According to DFT (PBEsol), CrNbS2O10 [P4] has a net magnetic moment μ of 0.19 μ_B/atom.
At the PBE+U level, Na2Fe3PdO6 [R-3m] shows a net magnetic moment μ of 0.33 μ_B/atom.
At the r²SCAN+rVV10 level, hexagonal ReVS₂Se₂ [P6̄m2] shows a net magnetic moment μ of 0.23 μ_B/atom.
At the PBE+U level, SnNi<sub>4</sub>GeO<sub>8</sub> [F-43m, No. 216] shows a net magnetic moment μ of 0.00 μ_B/atom.